DFT results

With PBEsol, we obtain for a neutral Rb interstitial (Rb$_{\mathrm{i}}$) in Rb$_{3}$PoH (space group R$\bar{3}$m) (supercell size: 35 atoms) (remark: doubtful: the moment doesn't fit the electron count, so bands are partly filled on this k-mesh) a total spin moment per cell of 0.750 Bohr magnetons and a max. atomic spin moment m$_{s}$ of 0.093 Bohr magnetons.

With HSE06, we obtain for Eu$_{2}$CN$_{2}$Cl$_{2}$ (100) (space group C2/m) (slab thickness = 9.4 Å) a calculated band gap of 1.87 eV.

With HSE06+D3, we obtain for a two-dimensional (2D) nanosheet of TaSe$_{2}$H (space group R3m) (thickness of 2 layers) a calculated lowest direct band-gap energy E$_{dir}$ of 2.993 eV.

With PBEsol, we obtain for a Cl-for-F substitution (Cl$_{\mathrm{F}}$) in SrMoF$_{6}$ (space group Fm$\bar{3}$m) (1 in every 24 substituted) a lattice parameter a of 8.655 Å, a mean dopant–nearest-neighbour distance of 2.365 Å and a ΔV/V (per-atom volumes) of -1.390 %.